OH-terminated α-cristobalite SiO₂(101) with 4.9 OH nm⁻² as single silanols, reaction Zn-O-H* + GaMe3 → Zn-O-GaMe2* + CH4 (next cycle's ligand exchange; following O-H* + ZnMe2 → O-ZnMe* + CH4 and then O-ZnMe* + H2O → O-Zn(OH)* + CH4; the grafted Zn is bonded to one O and one OH of the surface), in-plane supercell area of 1.63 nm² | r²SCAN+rVV10 | Ga–O interatomic distance for the new bond in the product structure 1.81 angstrom